First-principles data

According to HSE06-D3(BJ)//r2SCAN+rVV10 with a ωB97M-V cluster correction, the etch step (*CH2)(*O)2SiF + HF(g) + HF(g) → (*CH2)(*O)SiF2 + *OH + HF(g) (HF breaking the Si-O back bond, with a second HF as the proton's relay; CH2 in place of one of the site's O neighbours) on single-silanol-terminated (101) surface of α-cristobalite SiO2 with a hydroxyl density of 4.9 nm⁻² (cell area 1.63 nm²) (remark: not checked against measurements) has a total adsorption energy of the two co-adsorbed reactants (negative for exothermic adsorption) of -1.28 eV, a relative energy of the separated products (separated reactants = 0) of 0.17 eV and a reaction energy before product desorption (relative to isolated reactants) of -0.33 eV.